First-principles data

aqueous cleavage of the Ti-N bond of Ti(OH)3-NH2 (a cluster model of the oxidised surface of a nitride of Ti) by HO2⁻ (keeping its O-O bond), 3 additional explicit waters, etchant concentration 1 mol/L, via initial coordination of the entering group to the metal; B3LYP-D4/C-PCM (remark: this method missed its lab check; the metal has fewer neighbors than in many solids, so may react far more easily than its film; the metal may hold too few waters; ωB97M-V's barriers on metals are below measured ones); rise in G at 25 °C evaluated between the same two points as the ωB97M-V barrier: 37.1 kJ/mol
aqueous oxidation of the Si-H bond of Si(AsH2)(SiH3)(OH)-H (a cluster model of silicon with arsenic) by HO2⁻, stepwise oxidative pathway, 1 M etchant, 3 added explicit waters; B3LYP-D4/C-PCM (remark: this method missed its lab check); rise in G at 25 °C evaluated between the same two points as the ωB97M-V barrier: 69.3 kJ/mol
the aqueous cleavage of the Si-N bond of Si(NH2)3-NH2 (a cluster model of silicon nitride) by HF with HCl, 3 further explicit waters, etchant at 1 mol/L, its parts already together, associative path; B3LYP-D4/C-PCM (remark: this method missed its lab check; ωB97M-V's Si-N barriers are far below those from measured etch rates); rise in G at 25 °C evaluated between the same two points as the ωB97M-V barrier: 28.5 kJ/mol
the aqueous cleavage of the Si-N bond of SiF3-NHSiH3 (a cluster model of silicon nitride) by acid hydrolysis with H3O⁺, 3 further explicit waters, etchant at 1 mol/L, associative path; B3LYP-D4/C-PCM (remark: this method missed its lab check; probably too high, as the hydronium must stay beside the bond; ωB97M-V's Si-N barriers are far below those from measured etch rates); rise in G at 25 °C evaluated between the same two points as the ωB97M-V barrier: 51.0 kJ/mol
aqueous cleavage of the Si-O bond of Si(C2H5)(OH)2-OSiH3 (a cluster model of a low-k film or a silane's monolayer) by OH⁻, explicit solvation by 3 further H2O, 1 mol dm⁻³ etchant, by an associative mechanism; B3LYP-D4/C-PCM (remark: this method missed its lab check); rise in G at 25 °C evaluated between the same two points as the ωB97M-V barrier: 80.5 kJ/mol
aqueous-phase Si–H bond breaking induced by F⁻ in the SiH(SiH3)2–H cluster representing Si, explicit solvation by 2 further H2O, 1 mol dm⁻³ etchant, by an associative mechanism; B3LYP-D4/C-PCM (remark: this method missed its lab check); rise in G at 25 °C evaluated between the same two points as the ωB97M-V barrier: 122.1 kJ/mol
scission of the Si–N bond in a corner Si(NH2)-NH moiety of the Si4(NH)6 cage, a molecular model of silicon nitride with H substituents at the remaining corners, by aqueous HF2⁻, explicit solvation by 3 further H2O, 1 mol dm⁻³ etchant, by an associative mechanism; B3LYP-D4/C-PCM (remark: this method missed its lab check; ωB97M-V's Si-N barriers are far below those from measured etch rates); rise in G at 25 °C evaluated between the same two points as the ωB97M-V barrier: 33.8 kJ/mol
Si-O scission by OH⁻ (aqueous, HSQ cluster model SiH(OSiH3)2-OSiH3), explicit solvation by 3 further H2O, 1 mol dm⁻³ etchant, by an associative mechanism; B3LYP-D4/C-PCM (remark: this method missed its lab check); rise in G at 25 °C evaluated between the same two points as the ωB97M-V barrier: 48.2 kJ/mol
Si–Ge bond cleavage by aqueous OH⁻ in Si(OSiH3)3-GeH3 (a cluster model of SiGe beneath its native oxide), explicit solvation by 3 further H2O, 1 mol dm⁻³ etchant, by an associative mechanism; B3LYP-D4/C-PCM (remark: this method missed its lab check; ωB97M-V's barriers for Ge and SiGe are far above those from measured etch rates); rise in G at 25 °C evaluated between the same two points as the ωB97M-V barrier: 58.7 kJ/mol
Si–O bond cleavage in Si(OSiH3)2(OH)-OH (a cluster model of SiO2) by HF2⁻ in aqueous solution, explicit solvation by 3 further H2O, 1 mol dm⁻³ etchant, by an associative mechanism; B3LYP-D4/C-PCM (remark: this method missed its lab check); rise in G at 25 °C evaluated between the same two points as the ωB97M-V barrier: 61.8 kJ/mol
the aqueous oxidation of the Si-H bond of Si(GeH3)2(OH)-H (a cluster model of SiGe) by HO2⁻, 3 further explicit waters, etchant at 1 mol/L, multistep oxidation; B3LYP-D4/C-PCM (remark: this method missed its lab check); rise in G at 25 °C evaluated between the same two points as the ωB97M-V barrier: 68.5 kJ/mol
the aqueous cleavage of the Si-O bond of Si(OH)F2-OSiH3 (a cluster model of SiO2) by acid hydrolysis with H3O⁺, 3 further explicit waters, etchant at 1 mol/L, associative path; B3LYP-D4/C-PCM (remark: this method missed its lab check; probably too high, as the hydronium must stay beside the bond); rise in G at 25 °C evaluated between the same two points as the ωB97M-V barrier: 75.9 kJ/mol